DFT results

Formula, Space group, Case, experiment, Functional, Remark, Result
Fe3Ge, Pm-3m, +0.8% biaxial strain in the (001) plane, -, PBEsol+DMFT, -, largest lasting moment of a d shell in the paramagnet 1.873 μB; largest instantaneous moment of a d shell 2.365 μB
zincite (zinc monoxide), -, -, "thermal conductivity = 54 W/(m K) (single crystal, along c, 300 K)", r2SCAN, -, lattice thermal conductivity along the c axis at 300 K 52.98 W/(m K)
Sc2BiSb5S12, P1, -, -, r²SCAN+SOC, doubtful: it includes the strain energy of another functional's geometry, energy of mixing from ScBi3S6 and ScSb3S6 in the R-3 structure 0.423 meV/atom
Mo2WTa3, P4/mmm, -, -, SCAN, -, energy of formation -0.17 eV/atom
MgSr2BN3, P4/mmm, -, -, HSE06, -, energy of formation -0.79 eV/atom
Co2LuGe2, Fmmm, -, -, optB86b-vdW, -, density of states within about 0.4 eV of the Fermi level 0.663 states/eV per atom
TiMg6O8, Fm-3m, -, -, LDA, -, elastic constant C44 126.0 GPa; Poisson's ratio (Hill average) 0.208; longitudinal speed of sound in a polycrystal 9.009 km/s; transverse speed of sound in a polycrystal 5.467 km/s; elastic Debye temperature 845.2 K
iodine(I) bromide, Cmcm, -, -, PBEsol+D3, doubtful: it relaxed to a cell whose proportions differ from the given one's by over 8%, volume 31.6 Å³/atom
Lu2MnCo2, Immm, on the lattice of Y2MnCo2, -, PBEsol+DMFT, -, largest lasting moment of a d shell in the paramagnet 2.925 μB; largest instantaneous moment of a d shell 3.242 μB
K2PF5, I4mm, -, -, SevenNet-l3i5 (machine-learned potential), -, shear modulus (Hill average) 9.36 GPa; Young's modulus (Hill average) 24.30 GPa; elastic constant C11 35.89 GPa; elastic constant C12 8.95 GPa; elastic constant C13 13.63 GPa; elastic constant C33 36.39 GPa
Mo3AsP2, P-6m2, -, -, PET-OMat-S (machine-learned potential), -, lowest optical phonon at the zone centre (negative if imaginary) 144.7 cm⁻¹
PdTlKClBr3, Pm, -, -, SCAN+rVV10, -, energy of formation -1.20 eV/atom